Calculations on Al_{B} in CaB₁₂Sn in Fm3̄m, cubic (1 in every 48 substituted) with r2SCAN yield an energy of substitution of 3.1 eV. With TPSS, we obtain for a vanadium dopant on a Si site in sinoite (Si₂N₂O) (1 in every 16 substituted) (remark: doubtful: it includes the strain energy of another functional's geometry) an energy of substitution of 2.3 eV. Calculations on As_{Al} (site 1 of 2) in D022 Al₃Ti (1 in every 27 substituted) with r2SCAN yield an energy of substitution of -0.2 eV. With HSE06+D3(BJ), we obtain for Cl_{Se} in Sb₄S₂SeTe₃ in P1, triclinic (1 in every 4 substituted) (remark: doubtful) an energy of substitution of 0.1 eV. Calculations on H_{O} (site 4 of 4) in Zr₂PbBaO₆ in Cm, monoclinic (1 in every 18 substituted) with HSE06 (remark: doubtful: it includes the strain energy of another functional's geometry) yield an energy of substitution of 5.5 eV. Calculations on Te_{Se} in CdI2-type SnSe₂ (1 in every 18 substituted) with HSE06+D3(BJ) (remark: doubtful: it includes the strain energy of another functional's geometry) yield an energy of substitution of 0.6 eV. With HSE06, we obtain for S substituting for Se in CdZnSe2 in I-42d (1 in 16) (remark: doubtful: it includes the strain energy of another functional's geometry) an energy of substitution of -0.1 eV. With LDA, we obtain for Pb substituting for Al in MnAl12 in Im-3 (1 in 24) (remark: doubtful: it includes the strain energy of another functional's geometry) an energy of substitution of 1.5 eV. Calculations on Fe_{Mn} in Mn₃CrHf₂ in R3̄m, rhombohedral (1 in every 12 substituted) with PBEsol yield an energy of substitution of -0.1 eV. Calculations on a vanadium dopant on an Y site in ThSi2-type YSi₂ (1 in every 10 substituted) with SCAN+rVV10 (remark: doubtful: it includes the strain energy of another functional's geometry) yield an energy of substitution of 3.3 eV. With HSE06, we obtain for Zn_{In} in In₂SrP₂ in R3̄m, rhombohedral (1 in every 14 substituted) (remark: doubtful) an energy of substitution of 0.7 eV. With HSE06, we obtain for Sn_{Si} in Ge₃SiC₄ in Pm, monoclinic (1 in every 4 substituted) an energy of substitution of 1.0 eV. Calculations on Li substituting for Mg (4-fold site) in Mg5ZnGa2 in P63/mmc (1 in 30) with r²SCAN+SOC (remark: doubtful: it includes the strain energy of another functional's geometry) yield an energy of substitution of -0.3 eV. Calculations on B_{C} (next to 3 Ta and 3 Zr) in TaZr₂C₂N in P3m1, trigonal (1 in every 8 substituted) with optB88-vdW (remark: doubtful: it includes the strain energy of another functional's geometry) yield an energy of substitution of 0.5 eV. With LDA, we obtain for P_{N} in ZnLa₂N₂ in I4/mmm, tetragonal (1 in every 10 substituted) (remark: doubtful: it includes the strain energy of another functional's geometry) an energy of substitution of 1.3 eV. Calculations on Bi_{P} (site 1 of 4) in black ZnP₂ (1 in every 32 substituted) with r²SCAN-L (remark: doubtful: it includes the strain energy of another functional's geometry) yield an energy of substitution of 1.9 eV.